First-principles data

According to harmonic transition-state theory on RPBE//rev-vdW-DF2, acac(ads) + N2H4(ads) → Hacac(ads) + NH2NH(ads) on Ru(10-15) (Hacac: acetylacetone (enol), acac: acetylacetonate) has a log₁₀(k1/s⁻¹), forward step, per site with θ = 1 for each adsorbed reactant, T = 200 °C of 8.9, a log₁₀(k1/s⁻¹), forward step, per site with θ = 1 for each adsorbed reactant, T = 300 °C of 9.6, a log₁₀(k1/s⁻¹), forward step, per site with θ = 1 for each adsorbed reactant, T = 400 °C of 10.1 and a log10 of the reverse rate constant in s⁻¹ at 300 °C, per site at unit coverages of 12.6.
According to DD-PBE0 on HSE06 geometries, N on O's site next to interstitial F in monoclinic HfO2 (P21/c) (charge -1, spin 1/2, on the O site with 3 Hf at a mean 2.08 Å, about C1 symmetry, nucleus: Hf with 7 O at 2.05 to 2.31 Å and 1 F at 2.20 Å, 4.19 Å from the atom with the most spin) (remark: this charge is never the stable one; the isotropic part lacks core polarization) has an isotropic hyperfine coupling constant of ¹⁷⁷Hf of 5.29 MHz and an axial part (A∥ − A_iso)/2 of the ¹⁷⁷Hf hyperfine tensor of 0.79 MHz.
At the GGA-PBEsol level, O at the Cu/TaN coincidence phase boundary, (111) plane of Cu against the N-terminated (0001) plane of WC-type TaN (0.66 nm² of interface per solute atom, surface cell ratio 4:3, relative rotation 30°, residual TaN strain -0.6% / -0.6%) (remark: the same calculation in r2SCAN missed its lab check; an idealized interface, with no sites tried inside the TaN; the fracture surfaces are metastable) shows a ΔW_sep per solute atom (Rice-Wang), solute on the Cu fracture surface, negative for embrittlement of -1.81 eV.
According to scalar-relativistic r²SCAN, an isolated pair of neutral Ar and Cd atoms (lowest electronic state found) (remark: the basis may hold a barely bound electron too tightly) has an energy of the second-lowest electron configuration found relative to the lowest at r = 0.45 Å of 0.76 eV.
According to binary-encounter-Bethe (BEB) theory on Hartree-Fock orbitals with an ωB97M-V threshold, gaseous Ni(vtms)(CO)2 (name: dicarbonyl(vinyltrimethylsilane)nickel) (remark: not checked against measurements; its ionization threshold is unsure; Hartree-Fock's electronic state may differ from DFT's) has a 8 eV total electron ionisation (EI) cross-section of 0.0287 Å², a 10 eV total electron ionisation (EI) cross-section of 0.215 Å², a 12 eV total electron ionisation (EI) cross-section of 0.670 Å², a 15 eV total electron ionisation (EI) cross-section of 2.16 Å², a 20 eV total electron ionisation (EI) cross-section of 6.54 Å² and a 30 eV total electron ionisation (EI) cross-section of 14.1 Å².
According to RPBE on rescaled r²SCAN geometries, an isolated 0.57 nm thick (110) slab of copper dialuminide (No. 140) (5 atomic layers, symmetric Al termination, as-cut d12 = 1.35 Å to the subsurface Al layer, T = 300 K, I ∥ [001]) (remark: not checked against measurements) has a ballistic conductance per unit width at E − EF = -0.2 eV of 4.45 G₀/nm, a ballistic conductance per unit width at E − EF = -0.1 eV of 5.48 G₀/nm, a ballistic conductance per unit width at E − EF = +0.1 eV of 6.80 G₀/nm and a ballistic conductance per unit width at E − EF = +0.2 eV of 7.04 G₀/nm.
At the HSE06 on r²SCAN geometries level, an In atom (bonded to 6 O at 2.07 to 2.37 Å) in amorphous indium gallium zinc oxide with an atomic ratio of In:Ga:Zn = 3:1:2 (quenched structure 1, no defects) (remark: such values missed their lab check, which had only other elements; a learned potential made the glass) shows a ¹¹⁵In NQCC (C_Q) of 230 MHz.
According to r2SCAN meta-GGA, the F(O)-F(i) associate in bixbyite indium oxide (charge state 0) (remark: such values missed their lab check) has a defect-induced change in the 1s binding energy of one oxygen atom 3.3 Å from the center of the defect (initial-state model, relative to the perfect crystal) of -0.33 eV, a defect-induced change in the 1s binding energy of one oxygen atom 3.4 Å from the center of the defect (initial-state model, relative to the perfect crystal) of -0.04 eV, a defect-induced change in the 1s binding energy of one oxygen atom 3.5 Å from the center of the defect (initial-state model, relative to the perfect crystal) of 0.13 eV, a defect-induced change in the 1s binding energy of one oxygen atom 3.9 Å from the center of the defect (initial-state model, relative to the perfect crystal) of -0.05 eV, a defect-induced change in the 1s binding energy of one oxygen atom 4.0 Å from the center of the defect (initial-state model, relative to the perfect crystal) of 0.00 eV and a defect-induced change in the 1s binding energy of one oxygen atom 5.1 Å from the center of the defect (initial-state model, relative to the perfect crystal) of 0.19 eV.
According to HSE06 ΔSCF, an O atom (bonded to 2 Ge at 1.81 to 1.84 Å and 1 Al at 2.07 Å; at the interface) in a stack of Ge(001)–Al2O3 interface (remark: atoms' shifts narrowly missed their lab check; one small model of the interface) has a ΔEB(O 1s) referenced to the average line position inside the a-Al2O3 layer of 0.06 eV.
At the ωB97M-V//ωB97X-D3(BJ) level, the gas-phase dissociation Mg(NH2)(OtBu)⁺ (rearranged) → Mg(NH2) + OtBu⁺ (rearranged) (remark: not checked against measurements) shows a reaction energy for dissociation at 0 K of 1.46 eV.
At the detailed balance with unit sticking on optB88-vdW//rev-vdW-DF2 level, MoO2Br2 on Mo(321) (remark: the same calculation in rev-vdW-DF2 missed its lab check on binding energies; some starts fell apart, so it may be short-lived) shows a log10 of the thermal desorption rate constant k_des in s⁻¹ at 200 °C of -49.1, a log10 of the thermal desorption rate constant k_des in s⁻¹ at 300 °C of -37.4 and a log10 of the thermal desorption rate constant k_des in s⁻¹ at 400 °C of -29.2.
According to rev-vdW-DF2, Ta(NtBu)(NEt2)3 adsorbed on W(110), with half a layer of O in threefold hollows (2×1) (molecular adsorption, coverage 0.59 nm⁻²) has a shortest Ta-O bond length between adsorbate and surface of 2.35 Å.